Calculated properties

O3 Sc1 Y1 (space group P3m1, trigonal) by SevenNet-0 (machine-learned potential) (remark: doubtful: the cell is unstable against strain in DFT) => single-crystal elastic constant C11 222.1 GPa, single-crystal elastic constant C12 158.3 GPa, single-crystal elastic constant C13 86.70 GPa, single-crystal elastic constant C33 144.2 GPa, single-crystal elastic constant C44 61.97 GPa
Cu3In4 (space group I4/mmm) by PET-OMat-S (machine-learned potential) => single-crystal elastic constant C11 79.29 GPa, single-crystal elastic constant C12 67.17 GPa, single-crystal elastic constant C13 33.15 GPa, single-crystal elastic constant C33 83.65 GPa, single-crystal elastic constant C44 -38.21 GPa
CoAg (space group Pm-3m) by MACE-MPA-0 (machine-learned potential) => single-crystal elastic constant C11 102.7 GPa, single-crystal elastic constant C12 130.5 GPa, single-crystal elastic constant C44 98.53 GPa
CsCl-type cesium fluoride (space group Pm-3m, cubic) by SevenNet-0 (machine-learned potential) => single-crystal elastic constant C11 59.96 GPa, single-crystal elastic constant C12 4.65 GPa, single-crystal elastic constant C44 -0.65 GPa
Al2 Mo1 (space group I4/mmm, tetragonal) by GGA-PBE (remark: doubtful: the cell is unstable against strain in DFT) => single-crystal elastic constant C11 105.0 GPa, single-crystal elastic constant C12 198.9 GPa, single-crystal elastic constant C13 105.4 GPa, single-crystal elastic constant C33 209.4 GPa, single-crystal elastic constant C44 81.82 GPa
MoO2 (space group Fd-3m) by CHGNet 0.3.0 (machine-learned potential) => single-crystal elastic constant C11 27.93 GPa, single-crystal elastic constant C12 79.04 GPa, single-crystal elastic constant C44 23.89 GPa
Hg1 Pb3 S4 (space group R-3m, rhombohedral) by PET-MAD-S 1.6 (machine-learned potential) => single-crystal elastic constant C11 34.95 GPa, single-crystal elastic constant C12 99.81 GPa, single-crystal elastic constant C13 46.91 GPa, single-crystal elastic constant C33 84.83 GPa, single-crystal elastic constant C44 -42.57 GPa
Ge3 Ir4 Si1 (space group I4mm, tetragonal) by MACE-MPA-0 (machine-learned potential) => single-crystal elastic constant C11 288.7 GPa, single-crystal elastic constant C12 124.3 GPa, single-crystal elastic constant C13 157.6 GPa, single-crystal elastic constant C33 289.1 GPa, single-crystal elastic constant C44 39.75 GPa